First-principles data

Q: What does rev-vdW-DF2 give for Zn(C2H5)2* on Ir(111) (remark: some starts fell apart, so it may be short-lived)?
A: The minimum adsorbate–surface Zn–Ir distance is 2.39 angstrom, the minimum adsorbate–surface C–Ir distance is 2.20 angstrom, the d_max(Zn-C) within the adsorbate is 2.36 angstrom, the zinc–hydrogen bond length in the adsorbate is 1.91 angstrom, the carbon–hydrogen bond length in the adsorbate is 1.14 angstrom and the adsorbate C–C bond length is 1.52 angstrom.